Simulation summary

## SrPbCr2O8 (I-4m2), on the lattice of SrCaCr2O8
CAM-B3LYP+SOC results
computed Eg (direct): 6.476 eV
elastic stiffness c11: 162.6 GPa
elastic stiffness c12: 34.78 GPa
elastic stiffness c13: 62.38 GPa
elastic stiffness c33: 235.9 GPa
elastic stiffness c44: 21.25 GPa

## Hf4Al3 (P6/mmm)
PBEsol results
computed electronic band gap: 0.00 eV

## Pb4Mg2Se5Te (P-3m1), +2.4% biaxial strain in the (11-20) plane, other dimensions held
PET-OMAD-S (machine-learned potential) results
E(ε) − E(0): 10.56 meV/atom
average in-plane stress (σxx + σyy)/2 (tensile > 0): 2.498 GPa

## InGaB2N4 (P3m1)
GW (G0W0@r²SCAN) results
computed electronic band gap: 1.91 eV

## GaVSe4 (Pnc2)
r²SCAN results
mean atomic volume: 21.0 Å^3/atom

## ordered Sc0.6Ga0.4N (I-4m2), -3.6% biaxial strain in the (001) plane, other dimensions held
PET-MAD-S 1.6+D3(BJ) (machine-learned potential) results
E(ε) − E(0): 39.00 meV/atom
average in-plane stress (σxx + σyy)/2 (tensile > 0): -14.38 GPa

## C2H6N4Se2 (P2_1/c)
r²SCAN+D3(BJ)-ATM results
remark: doubtful
electron effective mass m*: 4.01 m_e

## ScPt6Ga (P4/mmm)
SevenNet-l3i5 (machine-learned potential) results
mean atomic volume: 15.7 Å^3/atom